DFT results

r²SCAN predicts that the (100) monoclinic WTiSiGe₃ surface (#5) (thickness t = 4.2 Å) has a mean NN distance of 2.605 Å, a geometric slab thickness excluding atomic radii of 3.121 Å and a minimum distance between any two atoms of 2.538 Å. r²SCAN gives the (112̄0) rhombohedral Mg₄Ag₃Ge surface (#166) (thickness t = 7.0 Å) a mean NN distance of 2.803 Å, a geometric slab thickness excluding atomic radii of 4.775 Å and a minimum distance between any two atoms of 2.739 Å. r²SCAN gives the (100) surface of HfTaN (P4/nmm) (8.2 Å film) a mean NN distance of 2.144 Å, a geometric slab thickness excluding atomic radii of 6.815 Å and a minimum distance between any two atoms of 2.021 Å. r²SCAN gives the (101̄1) trigonal Mg₂ScPd₂ surface (#164) (thickness t = 12.7 Å) a mean NN distance of 2.693 Å, a geometric slab thickness excluding atomic radii of 11.23 Å and a minimum distance between any two atoms of 2.651 Å. HSE predicts that the (010) monoclinic K₂Sn₃Te₅ surface (#12) (thickness t = 9.0 Å) has a mean NN distance of 2.986 Å, a geometric slab thickness excluding atomic radii of 7.545 Å and a minimum distance between any two atoms of 2.727 Å. r²SCAN gives a (001)-oriented surface of wilkmanite (trinickel tetraselenide) (thickness t = 10.5 Å) a mean NN distance of 2.314 Å, a geometric slab thickness excluding atomic radii of 9.918 Å and a minimum distance between any two atoms of 2.250 Å. r²SCAN predicts that the (100) orthorhombic Sc₃Se₂S surface (#71) (thickness t = 3.7 Å) has a mean NN distance of 2.509 Å, a geometric slab thickness excluding atomic radii of 3.034 Å and a minimum distance between any two atoms of 2.418 Å. HSE predicts that the (100) orthorhombic BiInSe₃ surface (#62) (thickness t = 4.9 Å) has a mean NN distance of 2.708 Å, a geometric slab thickness excluding atomic radii of 3.409 Å and a minimum distance between any two atoms of 2.649 Å. r²SCAN predicts that the (110) surface of Ra2CaWO6 (Fm-3m) (6.0 Å film) has a mean NN distance of 2.129 Å, a geometric slab thickness excluding atomic radii of 5.209 Å and a minimum distance between any two atoms of 1.809 Å. r²SCAN predicts that the (100) tetragonal Y₂NBi surface (#129) (thickness t = 6.8 Å) has a mean NN distance of 2.477 Å, a geometric slab thickness excluding atomic radii of 4.781 Å and a minimum distance between any two atoms of 2.126 Å. r²SCAN predicts that the (100) orthorhombic LiFeO₃ surface (#52) (thickness t = 4.8 Å) (remark: not the ground state) has a mean NN distance of 1.757 Å, a geometric slab thickness excluding atomic radii of 4.072 Å and a minimum distance between any two atoms of 1.665 Å. HSE gives the (010) monoclinic Mg₂Cd₂ZnS₅ surface (#8) (thickness t = 8.0 Å) a mean NN distance of 2.377 Å, a geometric slab thickness excluding atomic radii of 6.530 Å and a minimum distance between any two atoms of 2.263 Å. HSE06+D3 predicts that an atomically thin sheet of monoclinic ordered Hf₀.₅Ti₀.₅S₂ (#12) (4L) has a mean NN distance of 2.443 Å, a vertical height h between the lowest and highest atoms of 20.85 Å and a mean layer spacing of 5.990 Å. GGA-PBEsol gives the (101̄0) trigonal GdLa₂O₃ surface (#164) (thickness t = 6.1 Å) a mean NN distance of 2.296 Å, a geometric slab thickness excluding atomic radii of 5.023 Å and a minimum distance between any two atoms of 2.162 Å. r²SCAN gives the (0001) surface of Pt3Te8 (R-3) (10.8 Å film) a mean NN distance of 2.641 Å, a geometric slab thickness excluding atomic radii of 9.075 Å and a minimum distance between any two atoms of 2.590 Å. HSE gives the (010) monoclinic GaAlTe₃ surface (#9) (thickness t = 18.9 Å) a mean NN distance of 2.584 Å, a geometric slab thickness excluding atomic radii of 17.52 Å and a minimum distance between any two atoms of 2.515 Å.